Task: estimate the HISS result for a vacant oxygen site near the boundary between the Al2O3 overlayer and arsenic-terminated In0.5Ga0.5As(001) (5.2 Å into the amorphous Al2O3 from interface 1, the upper As-terminated (001) face of In0.5Ga0.5As against Al2O3, total charge +1, reaction: H in the O vacancy → the vacancy + H on a nearby anion) (remark: one path at one site in one model; not checked against measurements).
Answer: forward barrier 3.48 eV

Task: estimate the one-shot HSE06 on r2SCAN+rVV10 orbitals and geometries result for a freestanding (100)-oriented film of θ-phase Al2O3 (C2/m, 6 cation layers thick) (Miller indices referred to a 11.8 × 2.9 × 5.6 Å cell, 2×1 surface cell, 2 HF adsorbed per 33 Å² cell on each surface) (remark: not checked against measurements; sensitive to the arrangement of H; the k-mesh can miss a band edge).
Answer: electron affinity (from the bulk band edge, mean of both faces) 1.37 eV